First-principles data

HfCp2Me2 adsorbed on TiN(111), with a full layer of O in the places of the next N, coverage 1.08 per nm², intact
functional: r2SCAN+rVV10
remark: an idealized termination; a bond of the surface opens
net Bader charge on the adsorbate: 0.26 e
work function change on adsorption: -2.55 eV

α-quartz germanium oxide, vacant germanium site (Va(Ge)), charge -3, spin 1/2, about C1 symmetry, nucleus: Ge with 4 O at 1.73 to 1.77 Å, 1.77 Å from the atom with the most spin
functional: PBEsol on HSE06 geometries
remark: this charge is never the stable one; another electronic state than HSE06's
quadrupole coupling eQVzz/h of ⁷³Ge: 15.5 MHz
net spin on the atom (in its Voronoi cell): -0.005 electrons

surface step CH₃C(C)CHC(CH₃)CH₂O* + O* → CH₃C(C)CHC(CH₃)CHO* + OH* on the (0001) face of ruthenium
functional: RPBE//rev-vdW-DF2
remark: not checked against measurements
reaction energy (each species adsorbed separately): 0.38 eV

R3m-structured InGaZnO₄ with 7.7×10²⁰ Ca atoms per cubic centimeter in place of 6.25% of its Zn atoms, crystal with Ga and Zn in separate layers, periodic array of neutral dopants, at the undoped r2SCAN lattice, no spin-orbit coupling
functional: LAK on r2SCAN geometries
remark: the same calculation in HSE06 missed its lab check
calculated change in the band gap on doping (between the host-like band edges): 0.083 eV

monolayer MoS2 on a polar monolayer of α-In2Se3-type Al2Se3, 2×2 on √3×√3 cells, rotated by 30°, the polar layer strained to fit, the polar layer's dipole towards MoS2, which lies on its fourfold side
functional: r2SCAN+rVV10
remark: not checked against measurements
valence band maximum relative to the vacuum above (at 0.29 of the way from Γ to K in the supercell's folded zone): -4.743 eV
share of the valence band maximum on layer 1 from the bottom: 100 %
share of the valence band maximum on layer 2 from the bottom: 0.00 %
conduction band minimum relative to the vacuum above (at K in the supercell's folded zone): -4.383 eV
share of the conduction band minimum on layer 1 from the bottom: 0.00 %
share of the conduction band minimum on layer 2 from the bottom: 100 %

MoSi₂ (molybdenum disilicide), step along [3-31] on the (110) surface, C11b structure, unreconstructed, one layer high, from the vicinal (4 3 -3) surface with terraces 7.9 Å wide
functional: GGA-PBEsol
remark: such dipoles came out smaller than the few measured ones
step dipole moment per period (positive if it lowers the work function): 0.064 D

4H-SiC [P63mc], Zn on Si's site, 4H polytype, hexagonal (h) Si site, neutral, 2 unpaired electrons, 1e20 defects/cm³, averaged over directions
functional: HSE06 (partly with r2SCAN force constants) + T-matrix and Boltzmann transport
remark: the same calculation in r2SCAN missed its lab check; leaves out scattering by the defect's spin or reorientation; rough, as its electronic state depends on the k-points
reduction of the lattice thermal conductivity at 300 K: 64 %
added thermal resistivity at 300 K: 3.8 m K/kW

polar o-ZrO₂ with 6.25% of the cations replaced by Y and 1.56% of the O sites left vacant as compensation, clamped to the polar phase's (001) plane at -1% biaxial strain, in its own lowest orientation, one quasi-random Zr30Y2O63 cell
functional: LDA
remark: not checked against measurements
energy relative to the polar Pca21 film: 0.0 meV per formula unit

bare tungsten(110), reaction HfCp(OMe)3 → Hf(C5H5)(OMe)2* + OMe* (HfCp(OMe)3 = (cyclopentadienyl)trimethoxohafnium) at a full inhibitor layer of (dimethylamino)trimethylsilane (bound by SiMe3(NMe2) → SiC5H14N* + ½ H2; 2.0 per nm²), 1.48 nm² cell, gas at 10 Pa
functional: transition-state theory on rev-vdW-DF2//r2SCAN+rVV10
remark: not checked against measurements; a product has no bond to the surface, and might desorb; from a constrained structure, not a true saddle; its electronic state is in doubt; the inhibitors move aside, over an unknown barrier; the product can fall back, so it assumes a further step that takes 1 s; with estimated vibrations
log10 of the net rate per site in s⁻¹, ignoring competing reactions (150 °C): -29.8
log10 of the net rate per site in s⁻¹, ignoring competing reactions (250 °C): -27.7
log10 of the net rate per site in s⁻¹, ignoring competing reactions (350 °C): -26.3

hydroxylated α-Al2O3(0001), with 15.3 bridging OH per nm², reaction O-H* + W(NtBu)2(NMe2)2 → O-W(NtBu)2(NMe2)* + HNMe2 (first ligand exchange), 1.37 nm² cell
functional: r2SCAN+rVV10
remark: not checked against measurements
adsorption energy before reaction (negative if bound): -0.99 eV
reaction energy (from the separated reactants to the separated products, at the best site found): -1.54 eV

bare monoclinic ZrO2(-111), reaction HfCl3* → HfCl2* + Cl* (further dissociation; following HfCl4 → HfCl3* + Cl*; the grafted Hf is bonded to two O of the surface), 1.33 nm² cell
functional: transition-state theory on rev-vdW-DF2//r2SCAN+rVV10
remark: not checked against measurements
log10 of the rate constant of crossing the barrier in s⁻¹ (100 °C): 2.7
log10 of the rate constant of crossing the barrier in s⁻¹ (200 °C): 4.8
log10 of the rate constant of crossing the barrier in s⁻¹ (300 °C): 6.2
log10 of the rate constant of crossing the barrier in s⁻¹ (400 °C): 7.2

Al2 Ni1 Y1 [Cmcm, orthorhombic], r2SCAN structure, axes a < c < b
functional: r2SCAN + SOC + Boltzmann transport with a constant relaxation time
remark: the same calculation in r2SCAN missed its lab check on Hall coefficients for a constant mean free path; a component's sign depends on the scattering that is assumed; so anisotropic that a polycrystal's value can lie far from the mean
ordinary weak-field Hall coefficient at 295 K (negative if electron-like) (field along a): 0.582 ×10⁻¹⁰ m³/C
ordinary weak-field Hall coefficient at 295 K (negative if electron-like) (field along b): 2.86 ×10⁻¹⁰ m³/C
ordinary weak-field Hall coefficient at 295 K (negative if electron-like) (field along c): 3.39 ×10⁻¹⁰ m³/C
ordinary weak-field Hall coefficient at 295 K (negative if electron-like) (averaged over directions): 2.28 ×10⁻¹⁰ m³/C

alpha-quartz silicon dioxide, substitutional osmium on the silicon site (Os(Si)), net spin 1 μB at charge +1 and 0 μB at charge 0
functional: r²SCAN
remark: the spin is unsure; this method missed its lab check
transition level above valence band (+1/0): 2.53 eV
transition level below conduction band (+1/0): 4.08 eV

the gas-phase ion-pair formation e⁻ + InClBr2 → InClBr⁺ + Br⁻ + e⁻
functional: B2GP-PLYP-D3(BJ)//ωB97X-D3(BJ)
remark: not checked against measurements
thermochemical threshold energy at 0 K: 7.86 eV

HfZrO₄ (HZO) [Pc, monoclinic], hydrogen-strontium pair (Hᵢ–Sr(Hf)), polar orthorhombic phase, Hf and Zr in alternate (001) planes, charge -3, C1 symmetry, local vibrational mode: the highest of 3
functional: r²SCAN
isotope shift of the harmonic wavenumber (D in place of the defect's H): -419.6 cm-1
harmonic H/D wavenumber ratio (D in place of the defect's H): 1.399

La2Ni3 [Cmce], r2SCAN structure, axes a < c < b
functional: r²SCAN
ballistic conductance per area (across the (111) plane): 0.461 ×10¹⁵ S/m²

palladium vacancy on the Pd/Si-terminated (101̄0) face of Pd₂Si in the Fe₂P structure, ideal cut, lowest-energy termination
functional: RPBE
remark: the same calculation in r2SCAN missed its lab check on pure metals' adatoms; the crystal distorts easily, so it may depend on the cell
migration barrier (along [001]): 0.51 eV
activation energy of diffusion, formation plus migration (along [001], stoichiometric crystal at 300 °C): 0.81 eV

zinc-blende GeSi [F-43m], Sb on Ge's site, ordered model, charge +1, no free-carrier scattering, 1e20 defects/cm³
functional: HSE06 (partly with r2SCAN force constants) + T-matrix and Boltzmann transport
remark: the same calculation in r2SCAN missed its lab check on dopants that give free carriers; the real, disordered material conducts heat much less well
mean phonon-defect scattering rate (0.5 THz): 0.0047 ns⁻¹
mean phonon-defect scattering rate (1 THz): 0.091 ns⁻¹
mean phonon-defect scattering rate (1.5 THz): 0.65 ns⁻¹
mean phonon-defect scattering rate (2 THz): 4.2 ns⁻¹
mean phonon-defect scattering rate (3 THz): 44 ns⁻¹
mean phonon-defect scattering rate (4 THz): 22 ns⁻¹

Au (gold) [Fm3̄m, cubic], La on Au's site at the top of the slip by 1/6[11-2] on (111)
functional: r²SCAN
remark: not checked against measurements
segregation energy (on the site nearest the fault plane, negative if bound): -0.256 eV
change in the fault energy per 1% of sites (estimated for a dilute random solution): -7.0 mJ/m²

perovskite CaTiO3 with 1 Y for Ca and 1 Al for Ti in 8 formula units, one quasi-random cell, stress-free, space group P1, pseudocubic axes a ≤ b ≤ c
functional: GGA-PBEsol
remark: not checked against measurements; the cell is polar, so this may be a frozen ferroelectric's response; includes local shifts around the defects
ionic polarization from formal charges: 6.4 μC/cm²

*CH₂NH → *CH₂N + *H over Mo(111)
functional: RPBE//rev-vdW-DF2
activation barrier from the adsorbed reactant: 1.12 eV
energy of the transition state relative to the gas-phase reactant: -0.48 eV

Ru/Si-terminated RuSi(110) (CsCl structure) with one Si atom at a depth of 4.2 Å replaced by F
functional: RPBE on rescaled rev-vdW-DF2 geometries
remark: the same calculation in rev-vdW-DF2 missed its lab check on pure metals
substitution energy (F taken from gaseous HF minus ½ H2, Si returned to solid Si): 4.05 eV

non-crystalline InGaZnO₄ with 6.9 surface OH groups per square nanometer, MoO2Cl2 adsorbed on a full inhibitor layer of butanethiol (bound by BuSH + OH* → C4H9S* + H2O; 5.2 per nm²), less one molecule per cell,, 1.16 nm² cell
functional: transition-state theory on HSE06-D3(BJ)//r2SCAN+rVV10
remark: not checked against measurements; one patch of a glass that a learned potential made; the slab has a lower form; with estimated vibrations
Arrhenius activation energy of molecular desorption (400 °C): 0.65 eV
log10 of the rate constant of molecular desorption in s⁻¹ (250 °C): 10.7
log10 of the rate constant of molecular desorption in s⁻¹ (400 °C): 12.1
log10 of the rate constant of molecular desorption in s⁻¹ (550 °C): 13.0

gaseous ZnEt2(PMe3)⁺, doublet, cation of: diethyl(trimethylphosphine)zinc
functional: ωB97X-D3(BJ)
shortest Zn-C distance (center to ligand): 1.955 Å
longest Zn-C distance (center to ligand): 2.373 Å
Zn-P distance: 2.351 Å
C-Zn-C angle: 106 degrees
smallest C-Zn-P angle: 98 degrees
largest C-Zn-P angle: 156 degrees